We ran DFT-r2SCAN on YCuF6 (R-3) and found that its high-frequency edge of the phonon DOS is 602 cm⁻¹, its frequency of the uppermost LO branch as q → 0 is 597 cm⁻¹, its average phonon frequency ⟨ω⟩ is 278 cm⁻¹, its first-moment Debye temperature is 532 K, its largest phonon band gap is 78 cm⁻¹ and its zero-point energy is 51.6 meV per atom.

When TmCoIn₅ (P4/mmm, No. 123) is calculated with DFT-r2SCAN, the high-frequency edge of the phonon DOS is 206 cm⁻¹, the average phonon frequency ⟨ω⟩ is 117 cm⁻¹, the first-moment Debye temperature is 224 K, the largest phonon band gap is 0 cm⁻¹, the zero-point energy is 21.7 meV per atom and the isochoric specific heat capacity (298 K) is 0.211 J/(g K).

When AgTaO(SeO₃)₂ (Cmcm, No. 63) is calculated with r2SCAN+rVV10, the high-frequency edge of the phonon DOS is 947 cm⁻¹.

When TiTa₂C₃ (Immm, No. 71) is calculated with DFT-r2SCAN, the high-frequency edge of the phonon DOS is 735 cm⁻¹, the average phonon frequency ⟨ω⟩ is 396 cm⁻¹, the first-moment Debye temperature is 760 K, the largest phonon band gap is 233 cm⁻¹, the zero-point energy is 73.6 meV per atom and the isochoric specific heat capacity (298 K) is 0.242 J/(g K).

We ran DFT-r2SCAN on SrFe₂As₂ (I4/mmm, No. 139) (remark: may be too low, without LO-TO splitting) and found that its high-frequency edge of the phonon DOS is 276 cm⁻¹.

When Pb2MgWO6 (Pnma) is calculated with DFT-r2SCAN, the high-frequency edge of the phonon DOS is 867 cm⁻¹, the frequency of the uppermost LO branch as q → 0 is 867 cm⁻¹, the average phonon frequency ⟨ω⟩ is 305 cm⁻¹, the first-moment Debye temperature is 585 K, the largest phonon band gap is 64 cm⁻¹ and the zero-point energy is 56.8 meV per atom.

We ran r2SCAN+rVV10 on Cs₄SiTe₄ (P4̄3n, No. 218) and found that its high-frequency edge of the phonon DOS is 351 cm⁻¹, its average phonon frequency ⟨ω⟩ is 94 cm⁻¹, its first-moment Debye temperature is 180 K, its largest phonon band gap is 176 cm⁻¹, its zero-point energy is 17.4 meV per atom and its isochoric specific heat capacity (298 K) is 0.203 J/(g K).

We ran DFT-r2SCAN on BaZn(SO₄)₂ (P3̄, No. 147) and found that its high-frequency edge of the phonon DOS is 1223 cm⁻¹, its frequency of the uppermost LO branch as q → 0 is 1213 cm⁻¹, its average phonon frequency ⟨ω⟩ is 473 cm⁻¹, its first-moment Debye temperature is 907 K, its largest phonon band gap is 355 cm⁻¹ and its zero-point energy is 87.9 meV per atom.

When BaInP (Pnma) is calculated with r2SCAN+rVV10 (remark: may be too low, without LO-TO splitting), the high-frequency edge of the phonon DOS is 309 cm⁻¹.

We ran r2SCAN+rVV10 on MgHg₂Cd₂Te₅ (I4̄m2, No. 119) and found that its high-frequency edge of the phonon DOS is 280 cm⁻¹ and its frequency of the uppermost LO branch as q → 0 is 280 cm⁻¹.

When double perovskite La₂CoTiO₆ is calculated with r2SCAN+U, the high-frequency edge of the phonon DOS is 699 cm⁻¹, the average phonon frequency ⟨ω⟩ is 310 cm⁻¹, the first-moment Debye temperature is 594 K, the largest phonon band gap is 66 cm⁻¹, the zero-point energy is 57.6 meV per atom and the isochoric specific heat capacity (298 K) is 0.421 J/(g K).

We ran DFT-r2SCAN on MgZnRhO₄ (Imma, No. 74) (remark: has imaginary modes; may be too low, without LO-TO splitting) and found that its high-frequency edge of the phonon DOS is 681 cm⁻¹.

When CdSnAsP (I2₁2₁2₁, No. 24) is calculated with r2SCAN+rVV10, the high-frequency edge of the phonon DOS is 336 cm⁻¹, the frequency of the uppermost LO branch as q → 0 is 336 cm⁻¹, the average phonon frequency ⟨ω⟩ is 171 cm⁻¹, the first-moment Debye temperature is 329 K, the largest phonon band gap is 20 cm⁻¹ and the zero-point energy is 31.9 meV per atom.

When SrLa₃Mn₃CrO₁₂ (R3, No. 146) is calculated with r2SCAN+U, the high-frequency edge of the phonon DOS is 728 cm⁻¹, the average phonon frequency ⟨ω⟩ is 317 cm⁻¹, the first-moment Debye temperature is 608 K, the largest phonon band gap is 22 cm⁻¹, the zero-point energy is 58.9 meV per atom and the isochoric specific heat capacity (298 K) is 0.440 J/(g K).

We ran r2SCAN+U on Ba₂ZrVO₆ (I4/mmm, No. 139) and found that its high-frequency edge of the phonon DOS is 777 cm⁻¹, its average phonon frequency ⟨ω⟩ is 301 cm⁻¹, its first-moment Debye temperature is 577 K, its largest phonon band gap is 111 cm⁻¹, its zero-point energy is 55.9 meV per atom and its isochoric specific heat capacity (298 K) is 0.399 J/(g K).

When Mg₄In₂N (I4₁/amd, No. 141) is calculated with DFT-r2SCAN, the high-frequency edge of the phonon DOS is 527 cm⁻¹, the average phonon frequency ⟨ω⟩ is 215 cm⁻¹, the first-moment Debye temperature is 412 K, the largest phonon band gap is 73 cm⁻¹, the zero-point energy is 39.9 meV per atom and the isochoric specific heat capacity (298 K) is 0.460 J/(g K).

We ran DFT-r2SCAN on Ca₂RhZrO₆ (P2₁/c, No. 14) (remark: may be too low, without LO-TO splitting) and found that its high-frequency edge of the phonon DOS is 763 cm⁻¹.

We ran DFT-r2SCAN on La(CN₂)Br (P2₁/m, No. 11) and found that its high-frequency edge of the phonon DOS is 2152 cm⁻¹, its frequency of the uppermost LO branch as q → 0 is 2146 cm⁻¹, its average phonon frequency ⟨ω⟩ is 442 cm⁻¹, its first-moment Debye temperature is 849 K, its largest phonon band gap is 712 cm⁻¹ and its zero-point energy is 82.3 meV per atom.

When GaCr₃Se₅ (C2/m, No. 12) is calculated with DFT-r2SCAN (remark: has imaginary modes; may be too low, without LO-TO splitting), the high-frequency edge of the phonon DOS is 296 cm⁻¹.

We ran DFT-r2SCAN on Ni3Ti-type TiPt₃ and found that its high-frequency edge of the phonon DOS is 253 cm⁻¹, its average phonon frequency ⟨ω⟩ is 139 cm⁻¹, its first-moment Debye temperature is 267 K, its largest phonon band gap is 0 cm⁻¹, its zero-point energy is 25.8 meV per atom and its isochoric specific heat capacity (298 K) is 0.151 J/(g K).

We ran DFT-r2SCAN on RbHo2Cu3S5 (Cmcm) and found that its high-frequency edge of the phonon DOS is 350 cm⁻¹, its frequency of the uppermost LO branch as q → 0 is 350 cm⁻¹, its average phonon frequency ⟨ω⟩ is 166 cm⁻¹, its first-moment Debye temperature is 319 K, its largest phonon band gap is 35 cm⁻¹ and its zero-point energy is 30.9 meV per atom.

We ran r2SCAN+rVV10 on CsLaCdTe₃ (Cmcm, No. 63) and found that its high-frequency edge of the phonon DOS is 167 cm⁻¹, its frequency of the uppermost LO branch as q → 0 is 167 cm⁻¹, its average phonon frequency ⟨ω⟩ is 87 cm⁻¹, its first-moment Debye temperature is 167 K, its largest phonon band gap is 0 cm⁻¹ and its zero-point energy is 16.2 meV per atom.

We ran DFT-r2SCAN on Aurivillius-phase CaBi₂Ta₂O₉ (Cmc2₁, No. 36) and found that its high-frequency edge of the phonon DOS is 902 cm⁻¹, its average phonon frequency ⟨ω⟩ is 323 cm⁻¹, its first-moment Debye temperature is 620 K, its largest phonon band gap is 10 cm⁻¹, its zero-point energy is 60.1 meV per atom and its isochoric specific heat capacity (298 K) is 0.288 J/(g K).

We ran r2SCAN+U on BaNiNpO₆ (C2, No. 5) and found that its high-frequency edge of the phonon DOS is 706 cm⁻¹, its frequency of the uppermost LO branch as q → 0 is 706 cm⁻¹, its average phonon frequency ⟨ω⟩ is 314 cm⁻¹, its first-moment Debye temperature is 602 K, its largest phonon band gap is 23 cm⁻¹ and its zero-point energy is 58.3 meV per atom.

We ran DFT-r2SCAN on Sr2GdRuO6 (P21/c) and found that its high-frequency edge of the phonon DOS is 747 cm⁻¹, its average phonon frequency ⟨ω⟩ is 297 cm⁻¹, its first-moment Debye temperature is 570 K, its largest phonon band gap is 107 cm⁻¹, its zero-point energy is 55.3 meV per atom and its isochoric specific heat capacity (298 K) is 0.386 J/(g K).

We ran DFT-r2SCAN on ordered W₀.₂₅Mo₀.₇₅ (P2/m, No. 10) and found that its high-frequency edge of the phonon DOS is 271 cm⁻¹, its average phonon frequency ⟨ω⟩ is 188 cm⁻¹, its first-moment Debye temperature is 361 K, its largest phonon band gap is 0 cm⁻¹, its zero-point energy is 35.0 meV per atom and its isochoric specific heat capacity (298 K) is 0.197 J/(g K).

When FeInF6 (R-3) is calculated with r2SCAN+U, the high-frequency edge of the phonon DOS is 631 cm⁻¹, the frequency of the uppermost LO branch as q → 0 is 631 cm⁻¹, the average phonon frequency ⟨ω⟩ is 279 cm⁻¹, the first-moment Debye temperature is 535 K, the largest phonon band gap is 41 cm⁻¹ and the zero-point energy is 51.9 meV per atom.

When PrCo(CN)₆ (P6₃/mmc, No. 194) is calculated with DFT-r2SCAN, the high-frequency edge of the phonon DOS is 2257 cm⁻¹, the average phonon frequency ⟨ω⟩ is 580 cm⁻¹, the first-moment Debye temperature is 1113 K, the largest phonon band gap is 1599 cm⁻¹, the zero-point energy is 107.9 meV per atom and the isochoric specific heat capacity (298 K) is 0.677 J/(g K).

We ran r2SCAN+rVV10 on Cu₂CdSnTe₂Se₂ (Fmm2, No. 42) (remark: may be too low, without LO-TO splitting) and found that its high-frequency edge of the phonon DOS is 218 cm⁻¹.

We ran DFT-r2SCAN on NaCuMnSe₂ (P3m1, No. 156) and found that its high-frequency edge of the phonon DOS is 263 cm⁻¹, its average phonon frequency ⟨ω⟩ is 135 cm⁻¹, its first-moment Debye temperature is 258 K, its largest phonon band gap is 10 cm⁻¹, its zero-point energy is 25.0 meV per atom and its isochoric specific heat capacity (298 K) is 0.400 J/(g K).

We ran DFT-r2SCAN on Zn3BeS4 (R3m) and found that its high-frequency edge of the phonon DOS is 621 cm⁻¹, its frequency of the uppermost LO branch as q → 0 is 621 cm⁻¹, its average phonon frequency ⟨ω⟩ is 252 cm⁻¹, its first-moment Debye temperature is 483 K, its largest phonon band gap is 59 cm⁻¹ and its zero-point energy is 46.8 meV per atom.

When BaB4O7 (Pmn21) is calculated with DFT-r2SCAN, the high-frequency edge of the phonon DOS is 1346 cm⁻¹, the frequency of the uppermost LO branch as q → 0 is 1346 cm⁻¹, the average phonon frequency ⟨ω⟩ is 629 cm⁻¹, the first-moment Debye temperature is 1206 K, the largest phonon band gap is 0 cm⁻¹ and the zero-point energy is 116.9 meV per atom.